Simulation summary

According to PBEsol+D3(BJ), AlInSe$_4$ [C2/m] (remark: doubtful: it includes the strain energy of another functional's geometry) has a mixing energy relative to InSe$_2$ and AlSe$_2$ in the C2/m structure of 19.90 meV per atom.